Calculated properties

Task: estimate the PBE+D3 result for a neutral Cl vacancy (6-fold site) in Suzuki-type Li6MgCl8 (30-atom cell, from the pure elements) (remark: doubtful: it includes the strain energy of another functional's geometry).
Answer: formation enthalpy 4.84 eV

Q: What does PBEsol give for neutral H at an interstitial site in WMo2C3 (P-6m2, #187) (24-atom cell, from the pure elements)?
A: The formation enthalpy is 0.47 eV.

Task: estimate the PET-OMat-S+D3(BJ) (machine-learned potential) result for a neutral Pt vacancy in SnPtS2Te2 (Cm, #8) (24-atom cell, from the pure elements).
Answer: formation enthalpy 1.90 eV

Task: estimate the r2SCAN result for a neutral Nb vacancy (site 1 of 3) in NbMo (Cmm2, #35) (24-atom cell, Nb-rich).
Answer: formation enthalpy 3.43 eV

Task: estimate the MACE-MPA-0 (machine-learned potential) result for a neutral In vacancy in Ni3InBi (P-6m2, #187) (30-atom cell, from the pure elements).
Answer: formation enthalpy 2.50 eV

Task: estimate the MACE-MPA-0 (machine-learned potential) result for a neutral N vacancy (next to 3 Nb and 3 Zr) in Hf2Zr2NbN5 (R3m, #160) (40-atom cell, from the pure elements).
Answer: formation enthalpy 1.82 eV

Task: estimate the PET-OMAD-S (machine-learned potential) result for a neutral In antisite on the Al site in ordered In0.5Al0.5Sb (P-4m2, #115) (32-atom cell, from the pure elements).
Answer: formation enthalpy 0.08 eV

Q: What does GFN1-xTB (tight binding) give for a neutral Si self-interstitial in β-tin Si (32-atom cell, from the pure elements)?
A: The formation enthalpy is 1.50 eV.

Q: What does PET-OMat-S (machine-learned potential) give for a neutral Ge vacancy (site 2 of 2) in GeSi5 (P3m1, #156) (48-atom cell, Si-rich)?
A: The formation enthalpy is 3.40 eV.

Q: What does PBE give for a neutral Mo vacancy (site 2 of 2) in ordered W0.5Mo0.5Si2 (P2, #3) (36-atom cell, from the pure elements)?
A: The formation enthalpy is 2.78 eV.

Task: estimate the r2SCAN result for neutral C at an interstitial site in NiSi2 (I4/mcm, #140) (under +0.8% of biaxial strain in the (001) plane, 24-atom cell, Si-rich).
Answer: formation enthalpy 1.68 eV

Q: What does r2SCAN give for a neutral N vacancy in Hf5ZrN6 (P31m) (36-atom cell, from the pure elements) (remark: doubtful: it includes the strain energy of another functional's geometry)?
A: The formation enthalpy is 3.68 eV.

Task: estimate the optB88-vdW result for a neutral Mo vacancy (site 2 of 2) in MoN (P63/mmc, #194) (32-atom cell, N-rich) (remark: doubtful: it includes the strain energy of another functional's geometry).
Answer: formation enthalpy -1.07 eV

Q: What does PBE give for a neutral O vacancy (next to 1 Ge) in Hf2GeSiO8 (I-4) (24-atom cell, from the pure elements)?
A: The formation enthalpy is 3.76 eV.

Q: What does PET-MAD-S 1.6 (machine-learned potential) give for a neutral O vacancy (site 1 of 2) in Ag3O4 (P21/c, #14) (28-atom cell, Ag-rich)?
A: The formation enthalpy is 0.76 eV.

Q: What does LDA give for a neutral Se vacancy in SnZnSSe (R3m, #160) (28-atom cell, from the pure elements) (remark: doubtful: it includes the strain energy of another functional's geometry)?
A: The formation enthalpy is 2.08 eV.

Task: estimate the PBE result for a neutral Cu antisite on the Au site in auricupride (Cu3Au) (32-atom cell, Cu-rich).
Answer: formation enthalpy 0.15 eV

Q: What does PET-MAD-S 1.6 (machine-learned potential) give for a neutral Al vacancy in IrCoAl4 (P4/mmm, #123) (24-atom cell, from the pure elements)?
A: The formation enthalpy is 2.20 eV.

Q: What does LDA give for neutral B at an interstitial site in Ti3MoAl8 (Imm2, #44) (24-atom cell, from the pure elements) (remark: doubtful: it includes the strain energy of another functional's geometry)?
A: The formation enthalpy is 0.22 eV.

Task: estimate the PBEsol result for a neutral Cu vacancy in SrCuSb (P63/mmc) (24-atom cell, from the pure elements).
Answer: formation enthalpy 0.26 eV

Q: What does r2SCAN+D3(BJ)-ATM give for a neutral O vacancy (site 3 of 5) in KLi4NbO5 (P-1) (44-atom cell, from the pure elements) (remark: doubtful: it includes the strain energy of another functional's geometry)?
A: The formation enthalpy is 6.90 eV.

Q: What does PET-OMAD-S (machine-learned potential) give for a neutral Mg vacancy (site 2 of 6) in MgAg (P3m1, #156) (48-atom cell, Mg-rich)?
A: The formation enthalpy is 0.95 eV.

Q: What does MACE-MPA-0 (machine-learned potential) give for a neutral Mg vacancy (site 1 of 7) in Mg14SiBi (Amm2) (32-atom cell, from the pure elements)?
A: The formation enthalpy is 0.81 eV.

Q: What does PBE give for a neutral N vacancy in TiN (I4/mmm, #139) (under +3.6% of biaxial strain in the (001) plane, 32-atom cell, Ti-rich)?
A: The formation enthalpy is -0.98 eV.